First-principles data

[PBEsol ΔSCF on r²SCAN+rVV10 geometries] monoclinic HfO2(001) after amination, with bridge-bonded NH2 at 3.8 nm⁻² and bridge-bonded OH at 3.8 nm⁻², surface Hf atom (bonded to 5 O and N, and to O of the adsorbate; 1.3 Å below the adsorbate-free surface's top heavy atom) beside reacted W(CO)6 (turned into C6H2NO6W (with NH2 from the slab, on Hf)), coverage 0.95 per nm² (remark: its lab check passed, but had no case like this; the surface is metastable, as it has a lower form; other products may be lower; less sure for a transition metal in a compound): ΔEB(Hf 4f7/2) relative to the substrate line = -0.14 eV